Computed values

Compound	Symmetry	Case	Functional	Remark	Result
polar orthorhombic hafnium oxide	Pca21	N_O center, on the O site with 3 Hf neighbours at a mean 2.10 Å, net spin 1 μB at charge 0 and 0 μB at charge -1, in a metastable form at charge -1	r2SCAN	such energies were too low in their lab check	vertical emission energy if radiative (electron capture at charge 0) 2.21 eV; vertical photoionization energy (electron release from charge -1) 4.44 eV; vertical emission energy if radiative (hole capture at charge -1) 0.50 eV; vertical photoionization energy (hole release from charge 0) 2.73 eV
wurtzite gallium nitride	P63mc	(Cd_Ga + V_Ga) complex, net spin 2 μB at charge 0 and 3 μB at charge -1, in a metastable form at charge 0	r2SCAN	the same atoms are lower as another defect; may be a broken-symmetry spin state; the spin is unsure; such energies were too low in their lab check	vertical emission energy if radiative (electron capture at charge 0) 1.61 eV; vertical photoionization energy (electron release from charge -1) 2.22 eV; vertical emission energy if radiative (hole capture at charge -1) 0.14 eV; vertical photoionization energy (hole release from charge 0) 0.76 eV
rutile titanium dioxide	P42/mnm	Au_Ti center, net spin 0 μB at charge +1 and 1 μB at charge 0	HSE06	one charge is never the lowest (negative U); depends on the cell's size; the host also self-traps holes; a lower state was found; such energies were too low in their lab check	vertical emission energy if radiative (hole capture at charge 0) 0.69 eV; vertical photoionization energy (hole release from charge +1) 2.83 eV
baddeleyite (zirconia)	-	Cu_Zr center, net spin 1 μB at charge 0 and 0 μB at charge -1	DD-r2SCAN	the spin is unsure; a lower electronic state was found; such values missed their lab check	vertical emission energy if radiative (electron capture at charge 0) 3.00 eV; vertical photoionization energy (electron release from charge -1) 5.81 eV
zinc-blende gallium phosphide	-	Pd_Ga center, net spin 2 μB at charge +1 and 3 μB at charge 0	r2SCAN	the spin is unsure; such energies were too low in their lab check	vertical emission energy if radiative (electron capture at charge +1) 1.67 eV; vertical photoionization energy (electron release from charge 0) 1.82 eV; vertical photoionization energy (hole release from charge +1) 0.18 eV
rhombohedral lanthanum aluminate	R-3c	V_O center, net spin 1 μB at charge +1 and 0 μB at charge 0	DD-r2SCAN	such values missed their lab check	vertical emission energy if radiative (electron capture at charge +1) 0.73 eV; vertical photoionization energy (electron release from charge 0) 2.85 eV; vertical emission energy if radiative (hole capture at charge 0) 3.40 eV; vertical photoionization energy (hole release from charge +1) 5.51 eV
cubic zinc selenide	-	As_Se center, net spin 0 μB at charge +1 and 1 μB at charge 0	DD-r2SCAN	such values missed their lab check	vertical emission energy if radiative (electron capture at charge +1) 0.13 eV; vertical photoionization energy (hole release from charge +1) 2.67 eV
zinc-blende GaSb	F-43m	Ga on Sb's site, net spin 1 μB at charge -1 and 0 μB at charge -2	HSE06	depends on the cell's size; such energies were too low in their lab check	vertical emission energy if radiative (electron capture at charge -1) 0.45 eV; vertical photoionization energy (hole release from charge -1) 0.32 eV
A-type lanthanum oxide	-	Cr_La center, net spin 5 μB at charge -2 and 4 μB at charge -3	DD-r2SCAN	one charge is never the lowest (negative U); the spin is unsure; it has rearranged away from the named sites; the host also self-traps holes; such values missed their lab check	vertical emission energy if radiative (hole capture at charge -3) 4.37 eV
sapphire (alumina)	-	Mo_Al center, net spin 1 μB at charge +2 and 2 μB at charge +1	HISS	such values missed their lab check	vertical emission energy if radiative (electron capture at charge +2) 5.55 eV; vertical photoionization energy (electron release from charge +1) 8.11 eV; vertical emission energy if radiative (hole capture at charge +1) 1.33 eV; vertical photoionization energy (hole release from charge +2) 3.90 eV
wurtzite AlN	P63mc	Pt on Al's site, net spin 1 μB at charge -2 and 0 μB at charge -3	HSE06	such energies were too low in their lab check	vertical emission energy if radiative (electron capture at charge -2) 0.37 eV; vertical photoionization energy (electron release from charge -3) 2.24 eV; vertical emission energy if radiative (hole capture at charge -3) 3.35 eV; vertical photoionization energy (hole release from charge -2) 5.23 eV
periclase (magnesium oxide)	-	Mn_Mg center, net spin 3 μB at charge +2 and 4 μB at charge +1	DD-r2SCAN	such values missed their lab check	vertical emission energy if radiative (electron capture at charge +2) 4.58 eV; vertical photoionization energy (electron release from charge +1) 7.96 eV; vertical emission energy if radiative (hole capture at charge +1) 0.66 eV; vertical photoionization energy (hole release from charge +2) 4.04 eV